Computed values

gaseous CdMe, name: methylcadmium | binary-encounter-Bethe (BEB) theory on G0W0 levels//ωB97X-D3(BJ) (remark: this method missed its lab check) | maximum total electron-impact ionization cross section 8.60 Å²